Simulation summary

Formula	Space group	System	Theory	Result
BPTeSe<sub>3</sub>	No. 1	-	r²SCAN+rVV10	magnetic moment per atom 0.00 μB/atom
(010)-oriented YFe<sub>4</sub>Si<sub>2</sub> surface	No. 58	-	DFT (r2SCAN)	surface energy σ 2.03 J m⁻²
TiTaFe4Sn2	P4/mmm	double counting: fixed, bands: r2scan, kelvin: 600	r²SCAN+DMFT at 600 K with a fixed double counting	magnetic-ion contribution to the states at the poorer edge of the DMFT gap (0 if there is no gap or a wide band sets it) 0.00 %
BaRe4O12	Im-3m	-	DFT (r2SCAN)	theoretical density 8.00 g/cm3; decomposition energy (negative if stable) 87 meV per atom; cohesive energy 5.82 eV/atom; electronic density of states at the Fermi level N(E<sub>F</sub>) 0.23 per eV per atom